I4/mmm ZrAl3(001) on Cmcm InVO4(011) was studied in r2SCAN+rVV10, where its minimum interfacial distance equals 1.85 Å and its interface dipole barrier equals -1.00 eV.
Within r2SCAN+rVV10, Pm-3m HfRu (110) on a F-43m AlSb (110) substrate is found to have a minimum interfacial distance of 2.44 Å and an interface dipole barrier of 0.201 eV.